1. amorphous mixed oxide of indium, gallium and zinc in the atomic proportions 2:1:1, O atom (neighbours Zn at 1.98 Å (which has 5 O), In at 2.07 Å (6 O), In at 2.08 Å (4 O); 2.6 Å from the defect) at an O vacancy holding one H (charge 0; as H on metal; the missing O was bonded to 3 In and 1 Zn; nearest metals Ga at 1.7 Å, In at 1.8 Å, In at 2.3 Å, Zn at 2.9 Å and In at 3.6 Å): HSE06 on r²SCAN geometries (remark: a learned potential made the glass; this form is never the stable one in HSE06) net s spin on the atom (in its PAW sphere) 0.006 electrons, net p spin on the atom (in its PAW sphere) 0.061 electrons
2. amorphous InGaZnO₄, In atom (neighbours O at 2.13, 2.17, 2.20 and 2.32 Å; nearest metal Zn at 2.97 Å; 2.26 Å from the defect) with the most spin in its sphere at an O vacancy (charge +1; the missing O was bonded to 2 In, 1 Ga and 1 Zn; nearest metals Zn at 2.2 Å, In at 2.3 Å, In at 2.3 Å, Ga at 2.5 Å and Zn at 3.3 Å): DFT-r2SCAN (remark: a learned potential made the glass; the structure isn't a minimum in HSE06; it may ionize in a larger cell; this form is never the stable one in HSE06) net s spin on the atom (in its PAW sphere) 0.147 electrons, net p spin on the atom (in its PAW sphere) 0.074 electrons, net d spin on the atom (in its PAW sphere) 0.001 electrons
3. a-Ga-Zn-O (cation ratio Ga:Zn = 1:5), Zn atom (neighbours O at 1.90, 1.92 and 1.98 Å; H at 1.72 Å; nearest metal Ga at 2.85 Å; 1.72 Å from the defect) at interstitial H (charge 0; as H on metal; nearest metals Zn at 1.6 Å, Zn at 1.7 Å, Zn at 2.6 Å, Zn at 2.7 Å and Ga at 3.3 Å): DFT-r2SCAN (remark: a learned potential made the glass; the structure isn't a minimum in HSE06; this form is never the stable one in HSE06) net s spin on the atom (in its PAW sphere) -0.007 electrons, net p spin on the atom (in its PAW sphere) 0.004 electrons, net d spin on the atom (in its PAW sphere) 0.044 electrons
4. amorphous Ga-Zn oxide (Ga:Zn = 1:1), Zn atom (neighbours O at 1.88, 1.99 and 2.38 Å; nearest metal Ga at 3.11 Å; 1.89 Å from the defect) with the most spin in its sphere at an O vacancy (charge +1; the missing O was bonded to 1 Ga and 3 Zn; nearest metals Zn at 1.9 Å, Zn at 2.0 Å, Zn at 2.1 Å, Ga at 2.1 Å and Ga at 3.2 Å): DFT-r2SCAN (remark: a learned potential made the glass; this form is never the stable one in HSE06) net s spin on the atom (in its PAW sphere) 0.081 electrons, net p spin on the atom (in its PAW sphere) 0.051 electrons, net d spin on the atom (in its PAW sphere) 0.002 electrons
5. a-In-Ga-O (cation ratio In:Ga = 1:5), In atom (neighbours O at 2.09, 2.12, 2.18, 2.23 and 2.28 Å; nearest metal Ga at 3.13 Å; 6.49 Å from the defect) at an O vacancy holding one H (charge 0; as H on metal; the missing O was bonded to 3 Ga; nearest metals Ga at 1.7 Å, Ga at 1.8 Å, Ga at 2.2 Å, Ga at 3.4 Å and Ga at 3.5 Å): DFT-r2SCAN (remark: a learned potential made the glass; it may ionize in a larger cell; this form is never the stable one in HSE06) net s spin on the atom (in its PAW sphere) 0.007 electrons, net p spin on the atom (in its PAW sphere) 0.001 electrons, net d spin on the atom (in its PAW sphere) 0.001 electrons
6. amorphous mixed oxide of indium, gallium and zinc in the atomic proportions 1:3:6, O atom (neighbours Ga at 1.85 Å (which has 4 O), Zn at 2.02 Å (4 O), In at 2.23 Å (5 O); 2.41 Å from the defect) at an O vacancy (charge +1; the missing O was bonded to 1 In, 2 Ga and 1 Zn; nearest metals Ga at 1.7 Å, Zn at 1.9 Å, In at 2.5 Å, Ga at 2.7 Å and Ga at 3.0 Å): DFT-r2SCAN (remark: a learned potential made the glass; it may ionize in a larger cell; this form is never the stable one in HSE06) net s spin on the atom (in its PAW sphere) 0.006 electrons, net p spin on the atom (in its PAW sphere) 0.018 electrons
7. a-In-Zn-O (cation ratio In:Zn = 2:1), O atom (neighbours Zn at 2.09 Å (which has 5 O), Zn at 2.14 Å (5 O), In at 2.22 Å (6 O), In at 2.25 Å (5 O); 2.76 Å from the defect) at an O vacancy holding one H (charge 0; as H on metal; the missing O was bonded to 3 In; nearest metals In at 2.0 Å, In at 2.0 Å, In at 2.7 Å, In at 3.4 Å and In at 3.5 Å): LAK on r²SCAN geometries (remark: a learned potential made the glass; it may ionize in a larger cell; this form is never the stable one in HSE06) net s spin on the atom (in its PAW sphere) 0.005 electrons, net p spin on the atom (in its PAW sphere) 0.053 electrons
8. amorphous mixed oxide of indium, gallium and zinc in the atomic proportions 2:3:1, Ga atom (neighbours O at 1.80, 1.87, 1.87 and 1.89 Å; nearest metal Ga at 3.11 Å; 4.17 Å from the defect) at an O vacancy (charge +1; the missing O was bonded to 2 In, 1 Ga and 1 Zn; nearest metals In at 1.9 Å, Zn at 2.2 Å, In at 2.4 Å, Ga at 2.6 Å and Ga at 3.7 Å): DFT-r2SCAN (remark: a learned potential made the glass; it may ionize in a larger cell; this form is never the stable one in HSE06) net s spin on the atom (in its PAW sphere) 0.005 electrons, net p spin on the atom (in its PAW sphere) 0.003 electrons, net d spin on the atom (in its PAW sphere) 0.001 electrons